First-principles data

Crystal; Symmetry; Method; Remark; E_mix (ref. YGe2 and ScGe2, both I41/amd) [meV atom⁻¹]
YSc3Ge8; C222; DFT (r2SCAN); doubtful: the cell and its end members may not have kept one structure; 13.66